DFT results

GePtV (#11), under biaxial strain of +3% in the (100) plane by DFT (PBEsol) -> calculated Eg 0.00 eV
γ′-GaSe, under biaxial strain of -1.5% in the (0001) plane by HSE06+D3 -> calculated Eg 2.16 eV; vs measured: unstrained GaSe (phase not stated): band gap 2.05 eV (298 K)
K3ORb3S2 (#42) by DFT (r2SCAN) -> ΔHf -1.12 eV per atom
MgPd2Y (#123) by hybrid DFT (HSE06) -> ΔHf -0.93 eV per atom